With ωB97M-V/SMD//B3LYP-D4, we obtain for the aqueous cleavage of the Si-Si bond of Si(NH2)3-SiH3 (a cluster model of silicon-rich nitride) by F⁻ (3 additional explicit water molecules, 1 M etchant, associative mechanism) (remark: this method missed its lab check) a gas-phase electronic part of the Gibbs energy barrier at 25 °C of -70.2 kJ/mol, a continuum solvation part of the Gibbs energy barrier at 25 °C of 52.6 kJ/mol, a zero-point part of the Gibbs energy barrier at 25 °C of 16.0 kJ/mol, a thermal enthalpy part of the Gibbs energy barrier at 25 °C of -5.9 kJ/mol and an entropic (-TΔS) part of the Gibbs energy barrier at 25 °C of 67.0 kJ/mol.
With r2SCAN + one-dimensional multiphonon theory with HSE06 coupling, we obtain for the H_i defect in gallium monophosphide (net spin moment: 1 μB for charge 0, 0 μB for charge -1, metastable defect configuration for charge -1) (remark: one charge is never the lowest (negative U); such values missed their lab check badly, and real capture can be far faster) a direct multiphonon capture cross-section at 300 K (electron capture at charge 0) of 4.9e-16 cm².
Calculations on monolayer AgGaP2Se6 with a CuInP2S6-type structure (PE phase, fully optimized cell) with PBEsol (remark: not checked against measurements; it has no polar well) yield an energy relative to the polar form of 0.0 meV per 10-atom cell.
With r2SCAN on r2SCAN+rVV10 geometries, we obtain for a surface O atom (bonded to 3 Hf, and to O of the adsorbate; 0.7 Å below the adsorbate-free surface's top heavy atom) beside adsorbed atomic O on clean m-HfO2(-111) (at a coverage of 0.76/nm²) a Bader charge of O (ground state) of -0.78 e.
With r²SCAN, we obtain for an O atom (bonded to 2 Ga and 2 Zn; 3.81 Å from the defect) at an O vacancy with one H 2.6 Å away (charge -1; as H on metal; the missing O was bonded to 3 Ga; the metals nearest to the vacant site are Ga at 1.4 Å, Ga at 1.6 Å, Ga at 2.2 Å, Ga at 3.4 Å and Zn at 3.4 Å) in amorphous gallium zinc oxide with an atomic Ga:Zn ratio of 2:1 (remark: not checked against measurements; a learned potential made the glass; metals trap two of the electrons; without the cell's charged background, about 0.2 eV higher per unit of positive charge; with the core hole its sign may differ) an initial-state O 1s binding-energy shift (relative to its element's mean in the defect-free film) of -0.59 eV and an initial-state O 1s binding-energy shift (relative to the same atom without the defect) of -0.17 eV.
With HSE06, we obtain for the Cr_Ti defect in anatase titanium(IV) oxide (charge +2, spin 1, about Cs symmetry, nucleus: O with 1 Cr at 1.78 Å and 2 Ti at 2.02 Å, 1.78 Å from the atom with the most spin) (remark: a lower, rearranged state exists; the ground state is unsure) a principal ¹⁷O hyperfine value (smallest in size) of 3.23 MHz, a principal ¹⁷O hyperfine value (middle in size) of -5.57 MHz, a principal ¹⁷O hyperfine value (largest in size) of 10.1 MHz and a core-polarization part of the isotropic ¹⁷O hyperfine coupling of -2.77 MHz.
Calculations on an antiparallel bilayer of GaSe-type GaTe sliding from AbbA BaaB to AbbA CbbC stacking (sites lettered from the bottom, anions in capitals) with rev-vdW-DF2 (remark: not checked against measurements; sensitive to the choice of valence shells) yield an interlayer binding energy (in AbbA CbbC stacking) of 15.80 meV/Å², a sliding barrier (out of AbbA CbbC stacking) of 23.07 meV per unit cell, a sliding barrier per area (out of AbbA CbbC stacking) of 1.589 meV/Å², a sliding barrier (out of AbbA BaaB stacking) of 17.25 meV per unit cell and a peak interlayer shear stress (out of AbbA CbbC stacking) of 340 MPa.
Calculations on an O atom (bonded to 1 Ga and 3 Zn; 3.61 Å from the defect) at an O vacancy (charge +2; the missing O was bonded to 1 In, 1 Ga and 1 Zn; nearest metals Zn at 1.8 Å, Ga at 2.0 Å, In at 2.6 Å, In at 3.3 Å and In at 3.4 Å) in amorphous phase of In-Ga-Zn-O with 3:1:2 cation stoichiometry with r²SCAN (remark: not checked against measurements; a learned potential made the glass; the structure isn't a minimum in HSE06; without the cell's charged background, about 0.2 eV higher per unit of positive charge; with the core hole its sign may differ) yield an initial-state O 1s binding-energy shift (relative to its element's mean in the defect-free film) of 0.76 eV and an initial-state O 1s binding-energy shift (relative to the same atom without the defect) of 0.33 eV.
With RPBE//r2SCAN+rVV10, we obtain for the etch step (*Si)3SiBr + Cl(g) → Si-Cl-Si, with the radical bridging the two atoms whose bond has parted (Cl• breaking the Si-Si back bond) on Si(111) with one Br bonded to every outermost Si atom (1.15 nm² surface cell) (remark: not checked against measurements; its electronic state is in doubt; without the halogen atom's spin-orbit coupling) a reaction energy (from the separated reactants to the product) of 1.23 eV.
With r2SCAN+rVV10, we obtain for the N adatom on hydroxylated monoclinic ZrO2(001) with 7.5 bridging OH per nm² (surface coverage 0.93 /nm²) (remark: a bond of the surface opens) a shortest bond from adsorbate N to surface Zr of 2.14 Å, a shortest bond from adsorbate N to surface O of 1.31 Å and a shortest hydrogen bond (O-H···N, from the surface's H to the acceptor) of 2.21 Å.
Calculations on the recoil ejection of Mo from the surface of initially clean Mo(110) with 1.2 H atoms added per nm² (outward normal recoil of Mo (10 Mo-Mo, 1 Mo-H surface bonds, depth 1.11 Å below the top atom), cell area 0.84 nm², 0 K) with r²SCAN (remark: this method missed its lab check on differences between elements' cohesive energies) yield a frozen-atom removal energy (to take neutral Mo far away with every atom frozen) of 7.38 eV.
Calculations on SiH4* → SiH3* + H* on Br-precovered, Si-terminated tetragonal MoSi2(112) (6.5 Br/nm²) (surface cell area 1.24 nm²) with rev-vdW-DF2 (remark: not checked against measurements; the surface itself rearranges; the layer rearranges into a higher form than its reference, and a lower one may exist; the layer has a lower arrangement that the search missed) yield a reaction energy (each species adsorbed separately) of -0.01 eV.
With r²SCAN, we obtain for diffusion of interstitial germanium in zirconium boride (P6/mmm) a Bader charge of Ge (at the transition state) of -0.24 e, a magnetic moment of Ge (at the transition state) of 0 μB, a relaxation volume (at the transition state) of 26.4 Å³ and a shortest Ge-B distance (at the transition state) of 1.79 Å.
With HSE06, we obtain for a nearest-neighbor Al_Ga–Li_Ga pair in β-gallium sesquioxide (charge -1, spin 1/2, on the Ga site with 4 O at a mean 1.84 Å and the Ga site with 6 O at a mean 2.00 Å, about C1 symmetry, nucleus: Li with 4 O at 1.83 to 2.05 Å, part of the defect, 2.05 Å from the atom with the most spin) a principal ⁷Li hyperfine value (smallest in size) of 3.23 MHz, a principal ⁷Li hyperfine value (middle in size) of -5.32 MHz and a principal ⁷Li hyperfine value (largest in size) of -5.52 MHz.
With r2SCAN molecular dynamics, we obtain for the recoil ejection of ZnBr from the surface of OH-bearing amorphous InGaZnO4 in reconstructed form, with OH exchanged for Br at 6.9 per nm² (kick along the outward normal to the group ZnBr as a whole with ligands that it shared with its neighbours, which has 2 Zn-O, 1 Zn-Br, 1 Br-In and 1 Br-Zn bonds to the surface and whose Zn lies 1.66 Å below the highest atom, 1.16 nm² cell at 0 K, one trajectory after a recoil of 4.775 eV, the departing fragment being the kicked atoms with any ligands that hung on them, less any that have broken away) (remark: may be off, as the trajectory didn't conserve energy well; a learned potential made the glass) a force pulling the departing fragment back (at 584.03 fs) of -0.26 eV/Å and a force pulling the departing fragment back (at 638.02 fs) of 1.63 eV/Å.
With HSE06, we obtain for As on N's site next to Mn on Ga's site in wurtzite GaN (P63mc) (charge +2, spin 1, about C3v symmetry, nucleus: As with 1 Mn at 2.23 Å and 3 Ga at 2.32 Å, part of the defect, 2.23 Å from the atom with the most spin) a quadrupole coupling eQVzz/h of ⁷⁵As of 162 MHz, a field-gradient asymmetry η of 0.00, a net spin on the atom (in its Voronoi cell) of -0.155 electrons, a net s spin on the atom (in its PAW sphere) of -0.004 electrons, a net p spin on the atom (in its PAW sphere) of -0.108 electrons and a net d spin on the atom (in its PAW sphere) of 0.004 electrons.
With ωB97M-V/SMD//B3LYP-D4, we obtain for the aqueous oxidation of the Si-H bond of SiH(GeH3)2-H (a cluster model of SiGe) by H2O2 with NH3 (3 further explicit waters, etchant at 1 mol/L, its parts already together, multistep oxidation) (remark: this method missed its lab check) a gas-phase electronic part of the Gibbs energy barrier at 25 °C of 79.6 kJ/mol, a continuum solvation part of the Gibbs energy barrier at 25 °C of -20.1 kJ/mol, a zero-point part of the Gibbs energy barrier at 25 °C of 4.2 kJ/mol, a thermal enthalpy part of the Gibbs energy barrier at 25 °C of 0.0 kJ/mol and an entropic (-TΔS) part of the Gibbs energy barrier at 25 °C of 54.4 kJ/mol.
With DD-PBE0 on HSE06 geometries, we obtain for a nearest-neighbor C_O–F_O pair in alpha-aluminum(III) oxide (R-3c) (charge 0, spin 1/2, about C1 symmetry, nucleus: Al with 4 O at 1.82 to 2.08 Å and 1 C at 1.97 Å, 1.97 Å from the atom with the most spin) (remark: the isotropic part lacks core polarization) an isotropic ²⁷Al hyperfine coupling a of 71.2 MHz and an axial ²⁷Al hyperfine coupling b (A∥ = a + 2b) of 9.00 MHz.
With r²SCAN, we obtain for the recoil ejection of Cu from the surface of bare Cu(100) (kick 50° from the outward normal at a random open azimuth to the Cu atom, which has 8 Cu-Cu bonds to the surface and is outermost, 1.01 nm² cell at 0 K) a mean length of its Cu-Cu bonds to the surface (before the kick) of 2.50 Å, a Bader charge of the kicked Cu (before the kick) of -0.02 e and a mean Bader charge of the Cu bonded to it (before the kick) of 0.00 e.
Calculations on N on O's site next to Ta on Hf's site in HfZrO4 (Pc) (polar orthorhombic phase, Hf and Zr in alternate (001) planes, charge -2, at a 4-fold site of O, C1 symmetry) with r²SCAN yield a bond length N-Ta (at the defect) of 1.983 Å and a net spin moment of 0 μB.
Calculations on Cl transfer from adsorbed Ti(CH3)Cl2 to the Si/Ti-terminated C54-TiSi2(131) surface (unit cell with a < b < c) to give Ti(CH3)Cl* and Cl* with optB88-vdW//rev-vdW-DF2 (remark: the same calculation in rev-vdW-DF2 missed its lab check) yield an activation barrier from the adsorbed reactant of 0.83 eV.
With HSE06, we obtain for interstitial O near the interface of HfO2/SiO2 on Si(001) (0.1 Å into the amorphous SiO2 from interface 2, the first interface of SiO2 with HfO2, bonded to 1 Hf + 1 O + 1 Si at charge 0, bonded to 1 Hf + 1 Si at charge -2) (remark: one site in one model; one charge is only metastable; the defect moves or rebonds away from this site; its depth differs with its charge; this method missed its lab check; includes rebonding) a mass-weighted displacement ΔQ between the charge states (0/-2) of 23.8 amu^½ Å.
With binary-encounter-Bethe (BEB) theory on G0W0 levels//ωB97X-D3(BJ), we obtain for gaseous IF5 (name: iodine pentafluoride) (remark: this method missed its lab check) a peak total electron-impact ionization cross section of 9.53 Å².
Calculations on Hf on La's site next to Hf on La's site in hexagonal La2O3 (P-3m1) (charge -1, spin 1/2, about C1 symmetry, nucleus: O with 4 La at 2.31 to 2.57 Å, part of the defect, 5.09 Å from the atom with the most spin) with HSE06 (remark: this charge is never the stable one; the cell is far too small for this state) yield an isotropic ¹⁷O hyperfine coupling a of -2.54 MHz, an axial ¹⁷O hyperfine coupling b (A∥ = a + 2b) of -0.17 MHz, a quadrupole coupling eQVzz/h of ¹⁷O of -1.08 MHz, a field-gradient asymmetry η of 0.16 and a net spin on the atom (in its Voronoi cell) of 0.003 electrons.
Calculations on MgZnO2(Pmc21):Si_Zn 6.25%, 1.3×10²¹ cm⁻³ (atomically ordered alloy, neutral dopants on a regular lattice, r2SCAN cell of the dopant-free crystal, SOC off) with r²SCAN (remark: not checked against measurements) yield a Fermi level above the conduction band edge (undoped host with as many electrons in jellium) of 1.576 eV.
Calculations on the band of the antisymmetric C-H stretch of CH3 bonded to C (6 modes per cell) at the reacting site after the step O-HfCl3* + tBuOH → O-HfCl2(OtBu)* + HCl (earlier: HfCl4 binds at O-H and loses Cl as HCl) on α-cristobalite SiO2(101) surface with 4.9 single silanol groups per nm² (cell area 1.6 nm²) with r2SCAN+rVV10 (remark: the product may have lower forms) yield a mean length of the stretching bonds of 1.094 Å and a Cartesian force constant between the bond's two atoms (along the bond) of 29.8 eV/Å².
With ωB97X-D3(BJ), we obtain for the transition state of the gas-phase abstraction W((CH3)3CN)2(N(CH3)2)2 + CH3 → W((CH3)3CN)2(CH3NCH2)(N(CH3)2) + CH4 (doublet reaction channel) a C-H distance (breaking bond) of 1.27 Å, a C-H Mayer bond order (breaking bond) of 0.61, a C-H distance (forming bond) of 1.46 Å and a C-H Mayer bond order (forming bond) of 0.43.
Calculations on an O atom (bonded to 2 In and 1 Ga; 3.32 Å from the defect) at an O vacancy holding two H (charge +2; as one H on metal and a hydroxyl; the missing O was bonded to 1 In and 2 Ga; nearest metals Ga at 1.8 Å, In at 2.2 Å, Ga at 2.5 Å, Ga at 3.4 Å and Ga at 3.8 Å) in amorphous phase of In-Ga-Zn-O with 2:3:1 cation stoichiometry with HSE06 on r2SCAN geometries (remark: such values missed their lab check; a learned potential made the glass; the sign means little, as η is near 1) yield a quadrupole coupling C_Q of ¹⁷O of 3.55 MHz.
With rev-vdW-DF2, we obtain for NH2-covered Al-terminated Ni2Al3(10-11) (surface cell area 1.21 nm²) (remark: not checked against measurements; the surface itself rearranges; at best metastable in rev-vdW-DF2) a mean formation energy per adsorbate (14.9 per nm², against NH3(g) and H2(g)) of -0.32 eV.
With harmonic transition-state theory on r2SCAN+rVV10//rev-vdW-DF2, we obtain for the reaction [CH3][N]1[SiH]2[N]([CH3])[C]12[CH3]* → cyclo[C(CH3)(NCH3)N(CH3)SiH]* on Ni/Si-terminated NiSi(010) (axes b < a < c) (remark: the same calculation in rev-vdW-DF2 missed its lab check on barriers; it probably has a faster way to split; further bonds break past the saddle) a log10 of the backward rate constant in s⁻¹ (300 °C) of 12.8 and a log10 of the reaction probability per collision from the gas (300 °C) of 0.0.
With PBE0-D3(BJ)//ωB97X-D3(BJ), we obtain for gaseous Zr(O)H2 (name: dihydridooxozirconium) an adiabatic electron affinity of 1.38 eV.
With HSE06, we obtain for an In dangling bond on an In atom backed by two As and two O, near the interface of Al2O3 with In-terminated InAs(001) (1.0 Å into the InAs from interface 1, the upper cation-terminated (001) face of InAs against Al2O3, total charge +1, reaction: In-H + H on an anion → bare In + H2) (remark: one path at one site in one model; may include a change elsewhere in the stack; the reactants have a lower arrangement; not checked against measurements) a forward barrier of 0.03 eV and a reaction energy (final less initial state) of -0.99 eV.